Calculated properties

gas-phase reaction [GaCl2(SH)]2 → 2 GaCl2(SH) by a collision-limit estimate on ωB97M(2)//PBE0-D3(BJ) (remark: not checked against measurements) -> log10 of an upper bound on the high-pressure rate constant in s⁻¹ at 200 °C 6.6, log10 of an upper bound on the high-pressure rate constant in s⁻¹ at 300 °C 9.0, log10 of an upper bound on the high-pressure rate constant in s⁻¹ at 400 °C 10.6
gas-phase reaction GeCl3(NH2) → GeCl2(NH2) + Cl by a collision-limit estimate on r2SCAN-D4//PBE0-D3(BJ) (remark: not checked against measurements) -> log10 of an upper bound on the high-pressure rate constant in s⁻¹ at 200 °C -23.1, log10 of an upper bound on the high-pressure rate constant in s⁻¹ at 300 °C -16.1, log10 of an upper bound on the high-pressure rate constant in s⁻¹ at 400 °C -11.2
gas-phase reaction Si(CF3)4 → Si(CF3)3 + CF3 by a collision-limit estimate on ωB97M-V//PBE0-D3(BJ) (remark: not checked against measurements) -> log10 of an upper bound on the high-pressure rate constant in s⁻¹ at 200 °C -18.6, log10 of an upper bound on the high-pressure rate constant in s⁻¹ at 300 °C -11.8, log10 of an upper bound on the high-pressure rate constant in s⁻¹ at 400 °C -7.0
gas-phase reaction InCl3(NCMe) → InCl3 + MeCN, NCMe: acetonitrile by a collision-limit estimate on r2SCAN-D4//PBE0-D3(BJ) (remark: not checked against measurements) -> log10 of an upper bound on the high-pressure rate constant in s⁻¹ at 200 °C 7.0, log10 of an upper bound on the high-pressure rate constant in s⁻¹ at 300 °C 8.7, log10 of an upper bound on the high-pressure rate constant in s⁻¹ at 400 °C 10.0